First-principles data

- polar o-HfO2 (Pca21) with 12.5% La on the cation sublattice in adjacent-site clusters and 3.12% compensating vacancies on the O sublattice, unstressed Hf28La4O62 supercell, single-domain, long axis labelled 1, positive 3 along the polarization relative to the fluorite parent phase: LDA (remark: not checked against measurements; the polar phase is strongly distorted; functionals disagree widely) piezoelectric constant d33,f of a clamped film (along c) -2.09 pm/V
- polar orthorhombic (Pca21) ZrO2 with Y on 6.25% of the cation sites and compensating vacancies on 1.56% of the O sites, (111) film at +1% biaxial strain, one quasi-random Zr30Y2O63 cell, single domain, axis 1 the long one and 3 along the polarization as counted from fluorite: PBEsol (remark: not checked against measurements) piezoelectric constant d33,f of a clamped film (along its normal) -0.25 pm/V